With HSE06, we obtain for Cr_Mo in free-standing monolayer 2H-MoS2 a most stable charge with Fermi level in mid gap of 0.00 e, a highest stable charge of 0.00 e and a lowest stable charge of -1 e.